DFT-r2SCAN predicts that (111) cleavage through a layer of substitutional Bi on Cu sites in Cu (space group Fm-3m) (2.01 Bi per nm² or 1 per 9 primitive cells of the plane, neutral cell, cut between atomic planes 2.06 Å apart) (remark: this method missed its lab check) has a segregation energy per Bi atom from the bulk to the relaxed fracture surface (negative for an embrittler) of -2.91 eV and a relative change in relaxed W_sep vs. the pure crystal of -29.8 %. PBEsol ΔSCF on r2SCAN geometries gives the Hf–Y complex (HfAl–YAl) in wurtzite AlN (charge +1, atom: Y with 5 N at 2.15 to 3.03 Å, part of the defect) (remark: such values missed their lab check, which had only other elements) an Y 3d binding energy minus that of yttrium substituting for aluminum in charge state 0 of 0.57 eV. PBEsol ΔSCF on r2SCAN+rVV10 geometries predicts that a surface Hf atom (bonded to 6 O, and to O of the adsorbate; 1.1 Å below the adsorbate-free surface's top heavy atom) beside intact adsorbed RuO4 on hydroxylated m-HfO2(001) slab with 7.6 bridge-bonded OH per nm² of surface (coverage 0.95 per nm²) (remark: its lab check passed, but had no case like this; its calibration, in a metal, may not carry over; less sure for a transition metal in a compound) has a Hf 4f7/2 BE (vs. E_vac of the adsorbate-free surface, one-point calibration to experiment) of 21.12 eV. HSE06 on r2SCAN geometries gives an O atom (bonded to 2 Ga and 1 Zn; 3.25 Å from the defect) at an O vacancy holding two H (charge 0; as two H on metals; the missing O was bonded to 2 Ga and 1 Zn; nearest metals Ga at 1.8 Å, Ga at 2.1 Å, Zn at 2.1 Å, Ga at 3.5 Å and Zn at 3.7 Å) in amorphous Ga-Zn-O with Ga:Zn = 1:1 (remark: such values missed their lab check; a learned potential made the glass) a ¹⁷O quadrupolar coupling constant C_Q of 5.19 MHz.